{"compound": "SnLa4AsTe2", "space_group": "P2/m", "method": "r2SCAN+rVV10", "calculated band gap [eV]": 0.00}